[r²SCAN] Cr₃Fe₃GeAs₂ in P6̄2m, #189: principal EFG component Vzz at the Ge site = -8.47 ×10²¹ V/m², Ge quadrupolar asymmetry parameter ηQ = 0.00, absolute value of eQV_zz/h at the germanium nucleus = 40.1 MHz, highest NQR transition frequency for Ge = 6.69 MHz, principal EFG component Vzz at the As site = 2.31 ×10²¹ V/m², As quadrupolar asymmetry parameter ηQ = 0.00
[r2SCAN+rVV10] RbKSnSe₃ in P1̄, #2: Sn–Se nearest-neighbor distance = 2.47 Å, K–Se nearest-neighbor distance = 3.28 Å, Rb–Se nearest-neighbor distance = 3.46 Å
[r²SCAN] Er3NiGaS7 in P63: n-type DOS effective mass = 6.7 m0, conduction band effective density of states Nc at 300 K = 4.4e+20 cm^-3, energy offset of the next same-spin conduction band = 0.00 eV, hole effective mass = 2.2 m0, mdh* = 6.1 m0, 300 K effective density of valence-band states NV = 3.8e+20 cm^-3
[r²SCAN] Sr₆Ag₃Au in P2₁/m, #11: mean Bader charge on strontium atoms = 1.16 e, mean Bader charge on silver atoms = -1.69 e, mean Bader charge on gold atoms = -1.87 e